Computed values

As measured, YCu3S3 (trigonal, P-3) has a band gap of 1.78 eV (conductivity). HSE06 gives YCu3S3 (R-3) a calculated least direct gap of 2.52 eV.